The (110) surface of CuBiSF2 (space group Cmcm) (14.7 Å film) was studied in HISS+SOC, where its E_vac − E_CBM equals 3.44 eV.

The (11-20) surface of Pb4SnS5 (space group R-3m, No. 166) (4.2 Å thick film) was studied in DFT-HSE06, where its E_vac − E_CBM equals 2.91 eV.

The (11-20) surface of Y4SnC2Bi (space group P-6m2, No. 187) (3.6 Å thick film) was studied in HISS (remark: doubtful), where its E_vac − E_CBM equals 2.16 eV.

The (11-20) surface of CoPbO6At (space group P312, No. 149) (7.8 Å thick film) was studied in SOGGA, where its E_vac − E_CBM equals 5.68 eV.